| crystal | case | theory | remark | impurity-induced excess boundary resistance (resistance × area) [fΩ m²] | RA product [fΩ m²] | ⟨R⟩, average electron reflection probability [%] | Landauer G/A [×10¹⁵ S/m²] |
|---|---|---|---|---|---|---|---|
| Zn-decorated (10-13)[1-210] symmetric tilt grain boundary in hcp Ru | substituting for Ru, 1.5 solute atoms per nm² | PBEsol + Landauer transport | the same calculation in r2SCAN missed its lab check on pure metals' clean boundaries; may not be converged | 0.079 | 0.399 | 41.2 | 1.031 |
| H at the Σ3 (112)[1-10] twin (coherent, symmetric tilt) in bcc Mo | interstitial, 2.74 solute atoms per nm² | r²SCAN + Landauer transport | this method missed its lab check on pure metals' clean boundaries; may not be converged | 0.006 | 0.659 | 44.2 | 0.6701 |
| C solute at the Σ13(320)[001] symmetric tilt grain boundary of fcc Cu | interstitial, 4.34 solute atoms per nm² | LAK + Landauer transport | the same calculation in r2SCAN missed its lab check on pure metals' clean boundaries; may not be converged | 0.554 | 0.674 | 43.9 | 0.6520 |